orthorhombic MgInGaO4 (Imma, #74) was studied in GGA-PBE, where its average distance d_avg from In to the 6 nearest atoms equals 2.180 angstrom.
A (1 0 0) slab of orthorhombic TaMo (Cmmm, #65) (9.7 Å thick) was studied in GGA-PBEsol, where its vacuum work function equals 4.0 eV.
Within GGA-PBE, a Fe dopant on a Co site (FeCo) in cubic Laves phase TaCo2 (substituted fraction x = 1/16) is found to have a substitution energy of 0.0 eV.
Within GGA-PBE, monoclinic SnGe3C4 (Pm, #6) is found to have an average distance d_avg from Ge to the 3 nearest atoms of 2.050 angstrom and an average distance d_avg from Sn to the 3 nearest atoms of 2.156 angstrom.
Within PBEsol0, a (0001) slab of α-Rh2O3 (18.7 Å thick) is found to have an ionization potential (IP) of 6.3 eV.
A 2D slab of rhombohedral PbZnSe2 (R3m, #160) (thickness of 4 layers) was studied in PBE+D3(BJ) (remark: doubtful), where its ionization potential (IP) equals 5.5 eV.
Within PET-OMat-S (machine-learned potential), a neutral Al-on-As antisite (site 3 of 4) in Ga5AlAs6 (R3) (48-atom cell, from the pure elements) is found to have a defect formation energy of 2.5 eV.
In experiments on ZnTe (F-43m), the surface energy is 0.56 J/m² ((110) face, fracture energy, fracture experiments). A (10-10) slab of wurtzite ZnTe (P6_3mc, #186) (7.4 Å thick) was studied in SevenNet-0 (machine-learned potential), where its surface energy per unit area equals 0.2 J/m^2.